Calculated properties

crystal, case, functional, remark, transition-state energy (relative to the separated reactants) [eV], activation barrier (from the adsorbed state) [eV], "shift of the transition-state energy by the inhibitor (inhibited less uninhibited surface, each at its best site) [eV]", reaction energy (from the separated reactants to the adsorbed products) [eV], reaction energy (from the separated reactants to the separated products) [eV]
amorphous HfO2 film surface with an areal OH density of 6.7/nm², "reaction O-H* + ZnEt2 → O-ZnEt* + C2H6 (ZnEt2 = diethylzinc) at a full inhibitor layer of (dimethylamino)trimethylsilane (bound by SiMe3(NMe2) + H* → SiC3H9* + C2H7N; 2.5 per nm²), simulation cell cross-section 1.19 nm²", optB88-vdW//r2SCAN+rVV10, not checked against measurements; one patch of a glass that a learned potential made, -0.03, 0.68, 0.28, -1.90, -1.60